First-principles data

- the gas-phase dissociative ionization e⁻ + Ir(MeCp)(CO)2 → Ir(CO)2⁺ + MeCp + 2 e⁻: ωB97M-V//ωB97X-D3(BJ) (remark: not checked against measurements; a ground state's spin is unsure) thermochemical threshold energy at 0 K 12.48 eV
- SrTiO3 perovskite with 2 In on Ti sites and 1 oxygen vacancy per 8 f.u., most stable configuration found, fully relaxed, P1 symmetry, pseudocubic a ≤ b ≤ c, clamped single-domain values at 0 K: r²SCAN+rVV10 with PBEsol's Born charges and ε∞ (remark: this method missed its lab check; the cell is polar, so this may be a frozen ferroelectric's response; omits the quantum motion that keeps real SrTiO3 non-polar) lowest principal static permittivity 43.0, middle principal static permittivity 103, highest principal static permittivity 139